Simulation summary

HfO2 in Pca21, N on O's site, on the O site with 4 Hf neighbours at a mean 2.18 Å, net spin 0 μB at charge +5 and 1 μB at charge +4, in a metastable form at charge +5 by r2SCAN (remark: it has rearranged away from the named sites; one charge is never the lowest (negative U); an unsure charge correction; one charge would lose its carrier to a band; a lower structure may be missing) => mass-weighted lattice relaxation ΔQ between the +5 and +4 charge states 2.92 amu^½ Å, max. atomic displacement, +5/+4 0.17 angstrom
diamond cubic Si in Fd-3m, Pt on Si's site next to interstitial Li, net spin 0 μB at charge +1 and 1 μB at charge 0 by HSE06 (remark: the spin is unsure) => mass-weighted lattice relaxation ΔQ between the +1 and 0 charge states 1.50 amu^½ Å, max. atomic displacement, +1/0 0.09 angstrom
ordered Hf0.5Zr0.5O2 in Pc, point defect Si_{Hf}, μ_tot(q = 0) = 0 μB, μ_tot(q = -1) = 1 μB, q = 0 in a metastable atomic configuration by r2SCAN => mass-weighted lattice relaxation ΔQ between the 0 and -1 charge states 4.85 amu^½ Å, max. atomic displacement, 0/-1 0.45 angstrom
4H-SiC in P63mc, Mg on Si's site next to Si on C's site, on the quasi-cubic site of C and the quasi-cubic site of Si, net spin 1 μB at charge +1 and 0 μB at charge 0, in a metastable form at charge +1 by HISS (remark: one charge is never the lowest (negative U)) => mass-weighted lattice relaxation ΔQ between the +1 and 0 charge states 3.24 amu^½ Å, max. atomic displacement, +1/0 0.46 angstrom
alpha-quartz O2Si, H_{i}-P_{Si} pair, μ_tot(q = +1) = 1 μB, μ_tot(q = 0) = 0 μB, q = +1 in a metastable atomic configuration by HSE06 (remark: one charge is never the lowest (negative U)) => mass-weighted lattice relaxation ΔQ between the +1 and 0 charge states 4.33 amu^½ Å, max. atomic displacement, +1/0 0.79 angstrom
AlN, V_{Al}-Si_{Al} pair, μ_tot(q = -1) = 1 μB, μ_tot(q = -2) = 0 μB, q = -1 in a metastable atomic configuration by r2SCAN => mass-weighted lattice relaxation ΔQ between the -1 and -2 charge states 1.19 amu^½ Å, max. atomic displacement, -1/-2 0.13 angstrom
monoclinic ZrO2 in P21/c, Sc on Zr's site, net spin 1 μB at charge 0 and 0 μB at charge -1 by HISS (remark: the same atoms are lower as another defect) => mass-weighted lattice relaxation ΔQ between the 0 and -1 charge states 2.60 amu^½ Å, max. atomic displacement, 0/-1 0.18 angstrom
corundum (Al2O3), point defect Te_{O}, μ_tot(q = +3) = 1 μB, μ_tot(q = +2) = 0 μB, q = +2 in a metastable atomic configuration by r2SCAN (remark: one charge is never the lowest (negative U)) => mass-weighted lattice relaxation ΔQ between the +3 and +2 charge states 3.04 amu^½ Å, max. atomic displacement, +3/+2 0.22 angstrom